| Crystal | Space group | System | Theory | Remark | Formation energy [eV per atom] |
|---|---|---|---|---|---|
| SnHgLiSb2 | P-4m2 | - | SCAN | doubtful: it includes the strain energy of another functional's geometry | -0.10 |
| InB2N3 | Cmcm | - | DFT (LDA) | doubtful: it includes the strain energy of another functional's geometry | -0.58 |
| Ti2SnPb3O9 | Pmm2 | - | SevenNet-l3i5 (machine-learned potential) | - | -2.01 |
| As2Sb2STe5 | - | 2D form | r2SCAN+D3(BJ) | doubtful: it includes the strain energy of another functional's geometry | 0.02 |